Compound; Case; Method; Remark; Interatomic In-Br distance in the activated complex (bond made by the reaction) [angstrom]; Br-Br interatomic distance at the saddle point, a bond the reaction breaks [angstrom]; Lower-bound estimate of the imaginary harmonic frequency at the transition state [cm^-1]
pristine InAs(110) surface; "etch step *InBr + Br2(g) → *InBr-Br + Br (on 1 As), where Br is shared with In (Br2 splitting its Br-Br bond; once the site has reacted with 1 Br2), cell area 1.57 nm²"; r2SCAN+rVV10; the saddle covers only a later part of the step; 3.38; 3.46; 35